Computed values

Calculations on IrCrO$_{4}$ in Cmmm, #65 with r²SCAN+U yield a reflectance (λ = 450 nm) of 19 %, a reflectance (λ = 550 nm) of 17 %, a reflectance (λ = 633 nm) of 25 % and a reflectance (λ = 650 nm) of 25 %.

With r²SCAN, we obtain for PuMn$_{3}$Na$_{2}$S$_{6}$ in C2/m, #12 a d$_{NN}$(Mn–S) of 2.55 Å, a d$_{NN}$(Pu–S) of 2.70 Å and a d$_{NN}$(Na–S) of 2.79 Å.

With r²SCAN+U+rVV10, we obtain for MnBr2 in P-3m1 an electric field gradient (EFG) V$_{zz}$ at manganese nuclei of 0.31 ×10²¹ V/m², a η$_{Q}$(Mn) of 0.00, a size of the Mn NMR quadrupolar coupling C$_{Q}$ of 2.49 MHz, a highest ν$_{NQR}$(Mn) of 0.746 MHz, an electric field gradient (EFG) V$_{zz}$ at bromine nuclei of -3.24 ×10²¹ V/m² and a η$_{Q}$(Br) of 0.00.

Calculations on NiGeF$_{6}$ in R$\bar{3}$, #148 with r²SCAN+U yield an electron effective mass for density of states calculations of 15 m₀, an electron effective density of states (Nc) at 300 K of 1.4e+21 cm⁻³, an energy difference from the first conduction band to the next with the same spin of 0.05 eV, a m$_{h}$ of 32 m₀, a hole density-of-states effective mass of 26 m₀ and a N$_{V}$ (300 K) of 3.3e+21 cm⁻³.

Calculations on ZnSn(SO4)3 in R3c with HSE06 yield a calculated bandgap of 4.59 eV.

Calculations on TcPuF$_{7}$ in P2$_{1}$, #4 with r²SCAN shifted to the HSE06 gap yield a refractive index n for 589 nm light polarised almost normal to the a–b plane of 1.87, a refractive index along the b axis at 589 nm of 2.04 and a n(589 nm) at 7° from the a axis of 2.10.

With r²SCAN+rVV10, we obtain for CrKP$_{2}$Se$_{7}$ in C2, #5 a hole effective mass along [101] of 0.73 m₀, an effective mass of holes in a direction inclined at 19° to [10$\bar{1}$] of 9.7 m₀ and a hole effective mass along [010] of 24 m₀.

Calculations on Al(HPO$_{4}$)(H$_{2}$PO$_{4}$)·H$_{2}$O in P2$_{1}$/c, #14 with r²SCAN+rVV10 yield an electric field gradient (EFG) V$_{zz}$ at aluminum nuclei of 0.22 ×10²¹ V/m², a η$_{Q}$(Al) of 0.85, a size of the Al NMR quadrupolar coupling C$_{Q}$ of 0.796 MHz and a highest ν$_{NQR}$(Al) of 0.216 MHz.